{"compound": "HfVSe2Te2", "space_group": "P3m1", "system": "at a pressure of 1.5 GPa", "method": "rMS-RPBEl", "computed band-gap energy [eV]": 0.00}
{"compound": "Ta2Ru", "space_group": "C2/m", "method": "PBEsol", "mean atomic volume [Å³/atom]": 16.2}
{"compound": "Ti4Ir2Si3Ge", "space_group": "Amm2", "method": "LAK", "remark": "doubtful: it includes the strain energy of another functional's geometry", "formation energy [eV atom⁻¹]": -0.86}
{"compound": "Tl4SSe", "space_group": "C2/m", "method": "HSE03", "electronic density of states near the Fermi level (within about 0.2 eV) [states/eV per atom]": 0.049}
{"compound": "Ti2Au2AlTl", "space_group": "P-4m2", "method": "PBEsol", "bulk modulus K [GPa]": 122}
{"compound": "CuGa2PS2", "space_group": "I-4m2", "method": "r²SCAN", "formation energy [eV atom⁻¹]": -0.64}
{"compound": "ordered Mg0.5Cd0.5S", "space_group": "P3m1", "system": "cell parameters taken from MgZnS2", "method": "LDA", "computed smallest valence-to-conduction band gap at the same k-point [eV]": 2.343}
{"compound": "Cd4HgZnSe6", "space_group": "P3m1", "method": "SG4", "bulk modulus K [GPa]": 52}